Simulation summary

wolframite-type MnMoO4 in P2/c by DFT (r2SCAN) -> largest atomic moment 3.96 μB, magnetisation 0.00 T, lead of parallel spins over the best other order -35 meV per magnetic atom
Zr₄Zn₂O in C2/m by r2SCAN with the coupling to phonons -> Sommerfeld coefficient γ in r2SCAN 26.49 mJ/(mol K²)
MgZrO₃ (magnesium zirconate) in R3̄ by HSE06, of the electrons alone, at long wavelengths -> birefringence 0.138, refractive index 1.918
MnZrO₃ in R3c by HSE06, on the structure from r2SCAN -> electronic permittivity 4.37